crystal & symmetry & case & theory & remark & gallium-69 contact hyperfine constant [MHz] & axial hyperfine coupling constant b of ⁶⁹Ga (with A∥ = a + 2b) [MHz] \\
\hline
wurtzite GaN & P63mc & Li on Ga's site next to interstitial Li, charge 0, spin 1/2, about Cs symmetry, nucleus: Ga with 4 N at 1.94 to 1.95 Å, 4.36 Å from the atom with the most spin, mean of 2 alike & HSE06 & the isotropic part lacks core polarization & -10.3 & 1.01 \\